DFT results

crystal	symmetry	theory	remark	energy of mixing from MoRu2Co and MoRh2Co in the Pmm2 structure [meV/atom]
Mo₄RuRh₇Co₄	Fmm2, No. 42	r²SCAN	doubtful: it includes the strain energy of another functional's geometry	28.14